Calculated properties

We ran PBEsol on monoclinic P21/c ZrO2 with 6.25% cation-site Gd doping and 1.56% of O sites vacant for charge compensation (lattice-matched to the polar phase's (001) plane under +1% biaxial strain, own minimum-energy orientation, cation disorder from a single Zr30Gd2O63 SQS) (remark: not checked against measurements) and found that its ΔE relative to the polar Pca2_1 film is -40.0 meV per formula unit.

When monoclinic P21/c ZrO2 with 3.12% cation-site Ca doping and 1.56% of O sites vacant for charge compensation (lattice-matched to the polar phase's (111) plane under +1% biaxial strain, own minimum-energy orientation, cation disorder from a single Zr31CaO63 SQS) is calculated with LDA (remark: not checked against measurements), the ΔE relative to the polar Pca2_1 film is 24.0 meV per formula unit.